First-principles data

1. InTeS2 (R-3m), (10-10) surface, 4.4 Å film: optB86b-vdW work function φ 5.32 eV
2. titanium aluminide (R-3m), (0001) surface, 9.1 Å film: DFT (PBEsol) work function φ 4.46 eV
3. Mo3InS3 (P6_3/m), (0001) surface, 6.6 Å film: DFT (PBEsol) work function φ 4.31 eV
4. Ti2TaIr, (110) film, about 9 Å thick, with Co for the outermost Ir: GAM work function φ 4.00 eV
5. Zr3Pt3ZnAl2 (Amm2), (010) surface, 6.1 Å film: DFT (PBEsol) work function φ 3.88 eV
6. AgTeF6 (Fm-3m), (110) surface, 9.1 Å film: HSE06 hybrid DFT (remark: doubtful) work function φ 6.68 eV
7. NiAuSn2 (Pmmn), (100) surface, 5.8 Å film: r2SCAN meta-GGA work function φ 4.41 eV
8. LaIr4B4 (P42/n), (001) surface, 7.9 Å film: r²SCAN+SOC work function φ 4.27 eV